{"compound": "O9SeThV2", "space_group": "Pbcm", "method": "r²SCAN", "hydrostatic bulk modulus [GPa]": 108}
{"compound": "LiBa5Nb4O15", "space_group": "R-3m", "method": "r²SCAN", "hydrostatic bulk modulus [GPa]": 131}
{"compound": "eta-carbide-type Fe3NW3", "method": "r²SCAN", "hydrostatic bulk modulus [GPa]": 238}
{"compound": "GeV5", "space_group": "Cmmm", "method": "r²SCAN", "hydrostatic bulk modulus [GPa]": 185}